| compound | case | theory | remark | result |
|---|---|---|---|---|
| H diffusion along the coincidence interface of Mo(110) with Ti-terminated TiN(111) | periodic interface cell with 14:13 surface cells, 0.8° between the lattices, TiN strain 0.2% × -2.7% | PBEsol | the same calculation in r2SCAN missed its lab check; an idealized interface | activation energy for migration of interstitial H along [-111] 0.66 eV; activation energy for migration of interstitial H along [1-12] 0.66 eV |
| H diffusion along the Σ3 (112)[1-10] symmetric tilt grain boundary in bcc W | - | r2SCAN | this method missed its lab check | activation energy for migration of interstitial H along [1-10] 0.53 eV; activation energy for migration of interstitial H along [11-1] 0.58 eV |
| H diffusion along the coincidence interface of Ru(0001) with Ta-terminated WC-type TaN(0001) | matched at 16:13 surface cells, rotated by 13.9°, TaN strained by 2.2% and 2.2% | PBEsol | the same calculation in r2SCAN missed its lab check; an idealized interface | activation energy for migration of interstitial H along [2-1-10] 0.82 eV; activation energy for migration of interstitial H along [01-10] 0.82 eV |
| H diffusion along the coincidence-site-lattice interface between Ir(111) and Al-terminated α-Al<sub>2</sub>O<sub>3</sub>(0001) | periodic interface cell with 3:1 surface cells, 30° between the lattices, Al<sub>2</sub>O<sub>3</sub> strain -1.1% × -1.1% | r2SCAN | this method missed its lab check; an idealized interface; the cell's two interfaces act on each other across the thin layer | activation energy for migration of interstitial H along [-101] 0.22 eV; activation energy for migration of interstitial H along [1-21] 0.22 eV |
| H diffusion along the Σ11 (113)[1-10] symmetric tilt grain boundary in fcc Cu | - | RPBE | the same calculation in r2SCAN missed its lab check | activation energy for migration of interstitial H along [1-10] 0.25 eV; activation energy for migration of interstitial H along [33-2] 0.29 eV |